DFT results

r²SCAN run on Sr₂ZrIrO₆ (I4/m, No. 87) finished: net magnetic moment μ = 0.10 μ_B/atom
r²SCAN run on LiTlO2 (I41/amd) finished: calculated direct band gap with SOC = 1.74 eV